DFT results

We ran DFT (r2SCAN) on orthorhombic Ta3ZnN [Cmcm] and found that its shear modulus is 106 GPa, its Young's modulus is 278 GPa, its Poisson ratio is 0.31, its density is 14.6 g/cm³, its hydrostatic bulk modulus is 243 GPa and its universal anisotropy index is 0.90.

When Hf6RhIr5 [C2/m] is calculated with DFT (r2SCAN), the colour CIELAB (L*) is 76, the colour CIELAB (a*) is -1, the colour CIELAB (b*) is 7 and the colour CIELAB (C*) is 7.

When monoclinic Hf2NbN3 [C2/m] is calculated with DFT (r2SCAN), the absorption of a small sphere in water (400 to 700 nm) is 27 μm²/μm³ and the absorption of a small sphere in water (700 to 1350 nm) is 2.3 μm²/μm³.

When rhombohedral KAcSeS [R3m] is calculated with r2SCAN with spin–orbit coupling, the r2SCAN gap with the coupling is 2.86 eV.

When monoclinic Li3Ca2TaS6 [C2/m] is calculated with r2SCAN shifted to the HSE06 gap, the refractive index at 589 nm (at 32° from c) is 2.71, the refractive index at 589 nm (along b) is 2.75 and the refractive index at 589 nm (at 13° from a) is 2.76.

We ran DFT (r2SCAN) on orthorhombic barium titanium oxide [C2221] and found that its mean Bader basin volume (Ba) is 21.4 Å³, its mean Bader basin volume (Ti) is 6.9 Å³ and its mean Bader basin volume (O) is 12.8 Å³.

We ran r2SCAN with spin–orbit coupling on monoclinic BiIn3S6 [P21/m] and found that its valence spin splitting is 0.00 meV, its valence spin splitting coefficient α is 0.00 eV Å, its conduction spin splitting is 0.00 meV and its conduction spin splitting coefficient α is 0.00 eV Å.

We ran DFT (r2SCAN) on trigonal NpPtPH [P3m1] and found that its mean Bader basin volume (Np) is 19.2 Å³, its mean Bader basin volume (Pt) is 19.1 Å³, its mean Bader basin volume (P) is 18.4 Å³ and its mean Bader basin volume (H) is 4.2 Å³.

When monoclinic Sr5Ca3MnFe7O24 [Cm] is calculated with r2SCAN+U, the formation energy is -2.26 eV/atom.

When tetragonal yttrium nickel borocarbide [I4/mmm] is calculated with DFT (r2SCAN), the states at the Fermi level per eV per atom of its element (Y 4d) is 0.57, the states at the Fermi level per eV per atom of its element (Ni 3d) is 0.82, the states at the Fermi level per eV per atom of its element (B 2p) is 0.26 and the states at the Fermi level per eV per atom of its element (C 2p) is 0.10.

When monoclinic K3PrTm2Se6 [C2/m] is calculated with r2SCAN+rVV10, the volume is 28.8 Å³/atom.

We ran DFT (r2SCAN) on orthorhombic Ti3FeC [Cmcm] and found that its mean Bader charge (Ti) is 1.27 e, its mean Bader charge (Fe) is -1.70 e and its mean Bader charge (C) is -2.12 e.